* TaIr3Ga2 (P4/mmm), at 5 GPa: SevenNet-l3i5 (machine-learned potential) bulk modulus 235 GPa
* rhombohedral Al4Cu2Co (R-3m): EAM (force field) (remark: doubtful: it relaxed to a cell whose proportions differ from the given one's by over 8%) bulk modulus 96 GPa
* cubic Au7Nb (Fm-3m): PET-OMat-S (machine-learned potential) bulk modulus 144 GPa
* monoclinic CuPtO2 (P2/m): SevenNet-l3i5 (machine-learned potential) bulk modulus 152 GPa
* trigonal Eu2O2Te (P-3m1): MACE-MPA-0 (machine-learned potential) bulk modulus 61 GPa
* orthorhombic CuSrBaO2F2 (Cmcm): SevenNet-0 (machine-learned potential) bulk modulus 82 GPa
* monoclinic C5H5Cl3GaN (P2_1/c): PET-MAD-S 1.6+D3(BJ) (machine-learned potential) bulk modulus 9 GPa
* MgZr2Mo (P4/mmm): DFT (PBEsol) bulk modulus 93 GPa
* monoclinic Au7Al (P2/m): EAM (force field) bulk modulus 149 GPa
* orthorhombic W5Ti7 (Cmmm): EAM (force field) bulk modulus 179 GPa
* monoclinic AuAg2Sb4 (C2/m): DFT-LDA bulk modulus 87 GPa
* orthorhombic Cu5Ti3 (Cmmm): MACE-MPA-0 (machine-learned potential) bulk modulus 127 GPa
* monoclinic TlH3Cu2S2O10 (C2/m): SevenNet-0 (machine-learned potential) bulk modulus 25 GPa
* orthorhombic Ga2Au3Ni3 (Pmmm): hybrid DFT (HSE06) bulk modulus 162 GPa
* orthorhombic MoW5Ta6 (Immm): MACE-MPA-0 (machine-learned potential) bulk modulus 291 GPa
* cubic Ti3MgN (Pm-3m): PET-OMat-S (machine-learned potential) bulk modulus 139 GPa
* monoclinic PbRb2Cl4 (C2/m): PET-OMat-S (machine-learned potential) (remark: doubtful: it relaxed to a cell whose proportions differ from the given one's by over 8%) bulk modulus 13 GPa
* orthorhombic PdTl2F3Cl (Amm2): DFT (PBEsol) bulk modulus 24 GPa
* triclinic InPS2Se2 (P1): hybrid DFT (HSE06) bulk modulus 18 GPa
* cubic RhTlCs2Cl6 (Fm-3m): hybrid DFT (HSE06) bulk modulus 20 GPa
* rhombohedral Na2PdCl6 (sodium hexachloropalladate) (R-3): rev-vdW-DF2 bulk modulus 17 GPa
* tetragonal InNi5Co4 (P4/mmm): MACE-MPA-0 (machine-learned potential) bulk modulus 178 GPa
* tetragonal AuCsO (I4/mmm): PET-OMAD-S (machine-learned potential) bulk modulus 26 GPa
* trigonal HfBaSb2O8 (P-3m1): DFT (PBEsol) bulk modulus 62 GPa